compound; space group; system; method; remark; result
Nb₃Mo₃CuAl; R3, No. 146; -; PBEsol; doubtful; "300 K lattice-scattering resistivity in the basal plane 158.9 μΩ·cm; c-axis electron-phonon resistivity at 300 K 129.7 μΩ·cm; λ 1.199; electron mean free path at 300 K 1.083 nm"
MgZn₂S₃; Imm2, No. 44; -; r2SCAN+D3(BJ)-ATM; -; calculated direct gap E_g,dir 3.150 eV
Y₂Co₃Ge; R3̄m, No. 166; -; PBEsol; -; bulk modulus B 138 GPa
WPt8; I4/mmm; -; EAM (force field); -; bulk modulus B 247 GPa
RbCsCd₂As₂; P3̄m1, No. 164; -; PBEsol; -; "VRH shear modulus G 17.31 GPa; E_Hill 42.99 GPa; C11 75.78 GPa; C12 30.10 GPa; C13 8.56 GPa; C33 33.28 GPa"
TiRhAs; F4̄3m, No. 216; -1% strain applied along the [111] axis; LAK; -; calculated energy gap 1.0 eV
YFe₂Ge₂; I4/mmm, No. 139; -; LDA; -; "N(E) within ~0.4 eV of E_F 1.004 states/eV per atom; maximum atom-resolved spin moment 0.005 μB"
Pb₂ZrTiO₆; Cm, No. 8; (010)-plane biaxial strain: -3%; HSE06; -; lowest optical phonon frequency at Γ (imaginary shown as negative) 25.24 cm-1
PtPdNi₂Si₂; P4mm, No. 99; -; MACE-MPA-0 (machine-learned potential); -; "C44 49.76 GPa; Poisson's ratio (Voigt–Reuss–Hill average) 0.382; polycrystalline P-wave velocity 4.892 km/s; transverse acoustic velocity v_T in polycrystalline form 2.138 km/s; Debye temperature from elastic constants 306.9 K"
InGaSe₂I₂; Cm, No. 8; biaxially strained by +1.5% in the (010) plane, cell otherwise fixed; PET-OMat-S+D3(BJ) (machine-learned potential); -; lowest optical phonon frequency at Γ (imaginary shown as negative) 13.29 cm-1
SrAg₅; P6/mmm, No. 191; (112̄0)-plane biaxial strain: -3%; PBEsol; -; "N(E) within ~0.2 eV of E_F 0.392 states/eV per atom; energy relative to the unstrained structure 13.30 meV atom⁻¹; average of the two in-plane principal stresses (tension taken as positive) -3.645 GPa"
YNiAg; Cmcm, No. 63; lattice fixed to that of YPtAg; r2SCAN; -; "N(E) within ~0.2 eV of E_F 0.648 states/eV per atom; Drude plasma energy ħω_p averaged over directions 3.849 eV; orientation-averaged ρλ product 16.69 10⁻¹⁶ Ω m²"
TaPd; P4/nmm, No. 129; -; PET-OMAD-S (machine-learned potential); -; E_form -0.4 eV per atom
BaYSe₂F; P4/mmm, No. 123; (001)-plane biaxial strain: -3%; r2SCAN; -; "energy relative to the unstrained structure 25.19 meV atom⁻¹; average of the two in-plane principal stresses (tension taken as positive) -5.283 GPa"
NbV₃CN₃; P3m1, No. 156; -; PBEsol; -; "lowest optical phonon frequency at Γ (imaginary shown as negative) 156.4 cm-1; 300 K lattice-scattering resistivity in the basal plane 17.42 μΩ·cm; c-axis electron-phonon resistivity at 300 K 103.3 μΩ·cm; λ 0.242; electron mean free path at 300 K 7.061 nm"
Y₂Fe₂CSi₂; C2/m, No. 12; -; r2SCAN+SOC; -; cell volume per atom 15 Å³/atom
CoN; F4̄3m, No. 216; P = 6 GPa; vdW-DF; -; "N(E) within ~0.2 eV of E_F 0.761 states/eV per atom; average v_F 4.819 10⁵ m/s"
ordered Cs₀.₂K₀.₈Cl; Immm, No. 71; -; PBEsol; -; cell volume per atom 33 Å³/atom
Hf₃Fe₂Ni; P4/mmm, No. 123; +2% strain applied along the [100] axis; r2SCAN; without LO-TO splitting; highest Γ-point phonon frequency 234 cm-1
ordered BaGa₀.₅Al₀.₅; R3m, No. 160; biaxially strained by +4.5% in the (0001) plane, cell otherwise fixed; r2SCAN; -; "average nearest-neighbour interatomic distance 3.155 Å; minimum first-shell coordination distance d_min of Al 2.713 Å; distance from Al to its farthest first-shell neighbor 2.713 Å"
MnCaSe2; R-3m; -; optPBE-vdW; not the ground state; net spin moment 1.2 μB per atom
InGa₂Al₃Sb₆; P3m1, No. 156; (112̄0)-plane biaxial strain: -2%; r2SCAN50; -; calculated direct gap E_g,dir 2.766 eV
AlB₂N₃; P6₃mc, No. 186; P = 4 GPa; r2SCAN; -; "lowest optical phonon frequency at Γ (imaginary shown as negative) 128.2 cm-1; average lattice thermal conductivity at 300 K 102.9 W/mK; in-plane (⊥ c) lattice thermal conductivity at 300 K 120.4 W/mK; c-axis phonon thermal conductivity κ_ph at T = 300 K 67.74 W/mK; average lattice thermal conductivity of the isotopically pure crystal at 300 K 109.3 W/mK"
Hf2MoSb; P4/mmm; -; r2SCAN; -; E_form -0.3 eV per atom
Bi₂O₂Te; I4/mmm, No. 139; -; PBEsol; doubtful: it relaxed to a cell whose proportions differ from the given one's by over 8%; cell volume per atom 20 Å³/atom
BaYPd₂Ga₂; P3̄m1, No. 164; -; PBEsol; -; "ρλ figure of merit for basal-plane transport 11.73 10⁻¹⁶ Ω m²; ρλ product along [001] 25.26 10⁻¹⁶ Ω m²; Poisson's ratio (Voigt–Reuss–Hill average) 0.379; polycrystalline P-wave velocity 3.497 km/s; transverse acoustic velocity v_T in polycrystalline form 1.545 km/s; Debye temperature from elastic constants 183.6 K"
WAlN2; P3m1; -; vdW-DF-cx; -; cell volume per atom 11 Å³/atom
ZrHf₂S₂Se₄; C2/m, No. 12; -; r2SCAN+rVV10; without LO-TO splitting; highest Γ-point phonon frequency 310 cm-1
Mn₂Bi; P4/nmm, No. 129; -; HSE06; not the ground state; net spin moment 3.0 μB per atom
2H-VSe2; P63/mmc; -; HSE06+D3(BJ); -; lowest optical phonon frequency at Γ (imaginary shown as negative) 33.08 cm-1
ordered ZnS₀.₅Te₀.₅; P3m1, No. 156; -1.5% strain applied along the [0001] axis; PBEsol; -; calculated direct gap E_g,dir 0.251 eV
AlGaZnO₄; R3m, No. 160; -; TASK; -; calculated direct gap E_g,dir 3.525 eV